Formula  Symmetry  System  Method  Remark  ¹¹⁵In HFC tensor principal value closest to zero [MHz]  Intermediate-magnitude principal value of the ¹¹⁵In hyperfine tensor [MHz]  Largest-magnitude principal value of the ¹¹⁵In hyperfine tensor [MHz]
monoclinic indium gallium zinc oxide (InGaZnO4)  P2/m, No. 10  Zn_Ga-N_O associate, Ga and Zn ordered in rows, charge +3, spin 1/2, on the O site with 1 Ga and 3 In at a mean 2.15 Å, about C1 symmetry, nucleus: In with 6 O at 2.12 to 2.32 Å, 3.07 Å from the atom with the most spin  DFT-HSE06  the isotropic part lacks core polarization  42.7  42.8  49.6
bixbyite diindium trioxide  -  V_In, charge +2, spin 3/2, on the In site with 6 O at a mean 2.19 Å, about C2 symmetry, nucleus: In with 6 O at 2.13 to 2.20 Å, 2.17 Å from the atom with the most spin, mean of 2 alike  DFT-HSE06  a lower, rearranged state exists; the state is in doubt; the ground state is unsure; the isotropic part lacks core polarization  -38.8  -39.6  -40.0